compound  symmetry  system  method  remark  result
a single Ti adatom on Ag(110)  -  -  transition-state theory on PBEsol with r2SCAN+rVV10's prefactor  the same calculation in r2SCAN+rVV10 missed its lab check on barriers; the adatom is metastable, as it's lower once it enters or rearranges the surface  single-path hopping rate in the second most favourable direction at 25 °C 1.8e-14 s⁻¹; single-path hopping rate in the second most favourable direction at 100 °C 3.7e-09 s⁻¹; single-path hopping rate in the second most favourable direction at 250 °C 0.0042 s⁻¹; single-path hopping rate in the second most favourable direction at 400 °C 9.4 s⁻¹
polar orthorhombic HfO<sub>2</sub>  Pca2<sub>1</sub>, No. 29  La replacing Hf complexed with H in an interstitial position (La<sub>Hf</sub>–H<sub>i</sub>), charge +1, spin 1/2, about C1 symmetry, nucleus: La with 8 O at 2.25 to 2.91 Å and 1 H at 2.87 Å, part of the defect, 2.3 Å from the atom with the most spin  HSE06  a lower, rearranged state exists; the electron may be partly the host's own; the isotropic part lacks core polarization  A<sub>iso</sub>(¹³⁹La) 112 MHz; anisotropic ¹³⁹La hyperfine coupling constant b (A∥ = a + 2b) 51.9 MHz
V<sub>2</sub>N  P-31m, No. 162  Pt diffusion by exchange with a vacancy, on V's site, paired with a vacancy of V  PBEsol on r2SCAN geometries  not checked against measurements; activation energies built on it missed their lab check  in-plane migration barrier, (001) plane 2.80 eV; upper bound on the barrier to 3D long-range migration, E<sub>m</sub> 2.92 eV; highest saddle-point energy for solute jumps, relative to the most stable solute–vacancy pair 1.43 eV
amorphous Ta<sub>2</sub>O<sub>5</sub> with 4.7 OH groups/nm²  -  N atom (in C6H18N3Ta; bonded to 2 C and Ta; one of 3 alike) of the adsorbed product of the step O-H* + O-Ta(NMe2)4* → (O)2Ta(NMe2)3* + HNMe2 (earlier: Ta(NMe2)5 binds at O-H and loses NMe2 as HNMe2), coverage 0.79 per nm²  r2SCAN ΔSCF on r2SCAN+rVV10 geometries  not checked against measurements; one small patch, and a learned potential made the glass; the surface is metastable, as it has a lower form; the product may have lower forms  ΔBE(N 1s) referenced to N with 2 C neighbors and one Ta neighbor in gaseous Ta(NMe2)5, 5-atom average 0.75 eV; initial-state N 1s binding energy shift vs. N bonded to 2 C and Ta in gas-phase Ta(NMe2)5, mean of 5 such atoms 1.56 eV; final-state (screening) part of the N 1s shift relative to N bonded to 2 C and Ta in gaseous Ta(NMe2)5, a mean over 5 such atoms -0.81 eV
one In adatom on freestanding perfect 1H-WSe<sub>2</sub> monolayer with the in-plane lattice expanded by 2% biaxially  -  -  HSE06+rVV10 on r2SCAN+rVV10 geometries  not checked against measurements  energy barrier for passing through the monolayer from the landing site 4.26 eV
low-cristobalite SiO<sub>2</sub>(101) carrying 4.9 single silanol (≡Si–OH) sites per nm²  -  etch step (*O)SiF3 + ClF3(g) → *OClF2 + SiF4(g) (ClF3 breaking the last Si-O back bond; once the site has reacted with 2 HF), 1.63 nm² cell  r2SCAN+rVV10  -  zero-point vibrational energy (ZPVE) correction to the pre-reaction adsorption energy 0.03 eV; ΔZPE of reaction (isolated reactants to isolated products) 0.00 eV
reaction Ru(CH2CHCHCH2)(PhEt)* → Ru(CH2CHCHCH)(PhEt)* + H* on Ru(0001) precovered with 10.1 H per nm²  -  1.59 nm² cell, PhEt: ethylbenzene  harmonic transition-state theory on optB88-vdW//rev-vdW-DF2  the same calculation in rev-vdW-DF2 missed its lab check on clean surfaces' barriers; an adsorbate's ring lies on the surface, and has nearly left its metal; the search may have missed a lower arrangement of the layer; may be too fast, as any rise to the separated fragments isn't counted  decadic logarithm of the forward rate coefficient in s⁻¹ at 200 °C 5.6; decadic logarithm of the forward rate coefficient in s⁻¹ at 300 °C 6.8; decadic logarithm of the forward rate coefficient in s⁻¹ at 400 °C 7.6
Si(110) surface with each topmost Si atom bonded to one H atom  -  etch step (*Si)(*SiH)2SiH + NF2(g) → (*Si)(*SiH)2Si• + NHF2(g) (NF2• taking H), 1.25 nm² cell  RPBE//r2SCAN+rVV10  not checked against measurements  adsorption energy E<sub>ads</sub> before reaction (negative = exothermic) 0.08 eV; energy of reaction for infinitely separated reactants and products 0.15 eV; adsorbed product complex energy with respect to the isolated reactants 0.18 eV; energy required to desorb the volatile reaction product -0.03 eV